| Formula | Space group | Functional | Result |
|---|---|---|---|
| LaMg2Cu9 | P6_3/mmc | r2SCAN meta-GGA | mean atoms-in-molecules (AIM) charge on La 1.43 e; mean atoms-in-molecules (AIM) charge on Mg 1.55 e; mean atoms-in-molecules (AIM) charge on Cu -0.50 e |
| Hf4Ir2In5 | P2/m | r2SCAN meta-GGA | mean atoms-in-molecules (AIM) charge on Hf 1.50 e; mean atoms-in-molecules (AIM) charge on Ir -1.89 e; mean atoms-in-molecules (AIM) charge on In -0.44 e |
| Ti2Rh3Al | P-3m1 | r2SCAN meta-GGA | mean atoms-in-molecules (AIM) charge on Ti 1.48 e; mean atoms-in-molecules (AIM) charge on Rh -1.61 e; mean atoms-in-molecules (AIM) charge on Al 1.87 e |
| Na4Y3BiO8 | R-3m | r2SCAN meta-GGA | mean atoms-in-molecules (AIM) charge on Na 0.87 e; mean atoms-in-molecules (AIM) charge on Y 2.16 e; mean atoms-in-molecules (AIM) charge on Bi 1.77 e; mean atoms-in-molecules (AIM) charge on O -1.46 e |
| Ca2InSn | P2_1/m | r2SCAN meta-GGA | mean atoms-in-molecules (AIM) charge on Ca 1.37 e; mean atoms-in-molecules (AIM) charge on In -1.16 e; mean atoms-in-molecules (AIM) charge on Sn -1.58 e |
| ScHfPt4Al2 | P-6m2 | r2SCAN meta-GGA | mean atoms-in-molecules (AIM) charge on Sc 1.73 e; mean atoms-in-molecules (AIM) charge on Hf 1.96 e; mean atoms-in-molecules (AIM) charge on Pt -1.92 e; mean atoms-in-molecules (AIM) charge on Al 2.01 e |
| Y2Si | P-62m | r2SCAN meta-GGA | mean atoms-in-molecules (AIM) charge on Y 1.27 e; mean atoms-in-molecules (AIM) charge on Si -2.54 e |
| Sc2HfPd3 | Cmmm | r2SCAN meta-GGA | mean atoms-in-molecules (AIM) charge on Sc 1.60 e; mean atoms-in-molecules (AIM) charge on Hf 1.67 e; mean atoms-in-molecules (AIM) charge on Pd -1.62 e |
| MnScInTe3 | Pnma | r2SCAN+rVV10 | mean atoms-in-molecules (AIM) charge on Mn 0.86 e; mean atoms-in-molecules (AIM) charge on Sc 1.68 e; mean atoms-in-molecules (AIM) charge on In 0.58 e; mean atoms-in-molecules (AIM) charge on Te -1.04 e |
| Sc4AsTe4 | C2/m | r2SCAN+rVV10 | mean atoms-in-molecules (AIM) charge on Sc 1.65 e; mean atoms-in-molecules (AIM) charge on As -1.83 e; mean atoms-in-molecules (AIM) charge on Te -1.19 e |
| LaCoGa | C2/m | r2SCAN meta-GGA | mean atoms-in-molecules (AIM) charge on La 1.22 e; mean atoms-in-molecules (AIM) charge on Co -0.70 e; mean atoms-in-molecules (AIM) charge on Ga -0.52 e |
| SrSnF4 | P4/mmm | r2SCAN meta-GGA | mean atoms-in-molecules (AIM) charge on Sr 1.72 e; mean atoms-in-molecules (AIM) charge on Sn 1.67 e; mean atoms-in-molecules (AIM) charge on F -0.85 e |
| La2Pd4Zn3In | P-4m2 | r2SCAN meta-GGA | mean atoms-in-molecules (AIM) charge on La 1.60 e; mean atoms-in-molecules (AIM) charge on Pd -0.91 e; mean atoms-in-molecules (AIM) charge on Zn 0.07 e; mean atoms-in-molecules (AIM) charge on In 0.22 e |
| Ti2NiSb | P2_1/m | r2SCAN meta-GGA | mean atoms-in-molecules (AIM) charge on Ti 1.31 e; mean atoms-in-molecules (AIM) charge on Ni -1.39 e; mean atoms-in-molecules (AIM) charge on Sb -1.23 e |
| ZnF3 | R-3c | r2SCAN meta-GGA | mean atoms-in-molecules (AIM) charge on Zn 1.76 e; mean atoms-in-molecules (AIM) charge on F -0.59 e |
| Ce3Pt5Si | Imma | r2SCAN meta-GGA | mean atoms-in-molecules (AIM) charge on Ce 1.60 e; mean atoms-in-molecules (AIM) charge on Pt -1.13 e; mean atoms-in-molecules (AIM) charge on Si 0.85 e |
| Sr2ZnScO5 | Cmc2_1 | r2SCAN meta-GGA | mean atoms-in-molecules (AIM) charge on Sr 1.58 e; mean atoms-in-molecules (AIM) charge on Zn 1.30 e; mean atoms-in-molecules (AIM) charge on Sc 2.06 e; mean atoms-in-molecules (AIM) charge on O -1.30 e |
| CaLa2MnO6 | R-3 | r2SCAN+U | mean atoms-in-molecules (AIM) charge on Ca 1.52 e; mean atoms-in-molecules (AIM) charge on La 2.13 e; mean atoms-in-molecules (AIM) charge on Mn 2.01 e; mean atoms-in-molecules (AIM) charge on O -1.30 e |
| C6H4CuN2O10 | C2/c | r2SCAN+U+rVV10 | mean atoms-in-molecules (AIM) charge on Cu 1.33 e; mean atoms-in-molecules (AIM) charge on C 0.75 e; mean atoms-in-molecules (AIM) charge on O -0.91 e; mean atoms-in-molecules (AIM) charge on N 0.33 e; mean atoms-in-molecules (AIM) charge on H 0.64 e |
| Sc2CoIn8 | P4/mmm | r2SCAN meta-GGA | mean atoms-in-molecules (AIM) charge on Sc 1.38 e; mean atoms-in-molecules (AIM) charge on Co -0.49 e; mean atoms-in-molecules (AIM) charge on In -0.28 e |
| Ba2AgGa3 | Fmmm | r2SCAN meta-GGA | mean atoms-in-molecules (AIM) charge on Ba 1.24 e; mean atoms-in-molecules (AIM) charge on Ag -0.69 e; mean atoms-in-molecules (AIM) charge on Ga -0.60 e |
| UOBr2 | Cm | r2SCAN+rVV10 | mean atoms-in-molecules (AIM) charge on U 2.42 e; mean atoms-in-molecules (AIM) charge on O -1.24 e; mean atoms-in-molecules (AIM) charge on Br -0.59 e |
| SrCaAuSb | F-43m | r2SCAN+rVV10 | mean atoms-in-molecules (AIM) charge on Sr 1.38 e; mean atoms-in-molecules (AIM) charge on Ca 1.42 e; mean atoms-in-molecules (AIM) charge on Au -1.17 e; mean atoms-in-molecules (AIM) charge on Sb -1.62 e |
| Ba2Sr2In2N | I4_1/amd | r2SCAN meta-GGA | mean atoms-in-molecules (AIM) charge on Ba 1.07 e; mean atoms-in-molecules (AIM) charge on Sr 1.32 e; mean atoms-in-molecules (AIM) charge on In -1.40 e; mean atoms-in-molecules (AIM) charge on N -1.96 e |
| ZrNi5Si2 | Immm | r2SCAN meta-GGA | mean atoms-in-molecules (AIM) charge on Zr 1.72 e; mean atoms-in-molecules (AIM) charge on Ni -0.44 e; mean atoms-in-molecules (AIM) charge on Si 0.23 e |
| Cs3Au2Br11 | P21/c | r2SCAN+rVV10 | mean atoms-in-molecules (AIM) charge on Cs 0.85 e; mean atoms-in-molecules (AIM) charge on Au 0.52 e; mean atoms-in-molecules (AIM) charge on Br -0.33 e |
| Mn2PtBr8 | C2/m | r2SCAN+U+rVV10 | mean atoms-in-molecules (AIM) charge on Mn 1.31 e; mean atoms-in-molecules (AIM) charge on Pt 0.63 e; mean atoms-in-molecules (AIM) charge on Br -0.41 e |
| TlAmTe2 | R-3m | r2SCAN+rVV10 | mean atoms-in-molecules (AIM) charge on Tl 0.48 e; mean atoms-in-molecules (AIM) charge on Am 1.45 e; mean atoms-in-molecules (AIM) charge on Te -0.97 e |
| RbIO3 (rubidium iodate) | R3m | r2SCAN meta-GGA | mean atoms-in-molecules (AIM) charge on Rb 0.89 e; mean atoms-in-molecules (AIM) charge on I 2.67 e; mean atoms-in-molecules (AIM) charge on O -1.18 e |
| ordered MgSiAs0.5P1.5 | C2 | r2SCAN meta-GGA | mean atoms-in-molecules (AIM) charge on Mg 1.62 e; mean atoms-in-molecules (AIM) charge on Si 1.97 e; mean atoms-in-molecules (AIM) charge on As -1.56 e; mean atoms-in-molecules (AIM) charge on P -1.87 e |
| Pd2PtAl3 | P4/mmm | r2SCAN meta-GGA | mean atoms-in-molecules (AIM) charge on Pd -1.76 e; mean atoms-in-molecules (AIM) charge on Pt -2.29 e; mean atoms-in-molecules (AIM) charge on Al 1.94 e |
| LaPd4Bi4 | I4/m | r2SCAN+rVV10 | mean atoms-in-molecules (AIM) charge on La 1.59 e; mean atoms-in-molecules (AIM) charge on Pd -0.65 e; mean atoms-in-molecules (AIM) charge on Bi 0.25 e |